BaNiAl6 [P4/mmm, tetragonal]; r²SCAN; states at the Fermi level 0.26 per eV per atom
HfRhP [P2_1/m, monoclinic]; r²SCAN; states at the Fermi level 0.25 per eV per atom
ScNbRu2 [P4/mmm, tetragonal]; r²SCAN; states at the Fermi level 0.25 per eV per atom
Y6BiAs2P3 [C2/m]; r²SCAN; states at the Fermi level 0.10 per eV per atom
Y4PtAsS2 [P2/m, monoclinic]; r²SCAN; states at the Fermi level 0.49 per eV per atom
BaV2P2 [I4/mmm]; r²SCAN; states at the Fermi level 0.099 per eV per atom
La2Au4InSi3 [P-4m2, tetragonal]; r²SCAN; states at the Fermi level 0.33 per eV per atom
ScTiIr2 [P4/mmm]; r²SCAN; states at the Fermi level 0.49 per eV per atom